Simulation summary

Sc2Nb2AuAg [Cm] by PBE → V/N 19.3 Å³/atom